Sc6AsPS4 (#12) was studied in BLYP (remark: doubtful: it includes the strain energy of another functional's geometry), where its formation energy referenced to the P-3m1 phases of Sc3AsS2 and Sc3PS2 equals 1.467 meV per atom.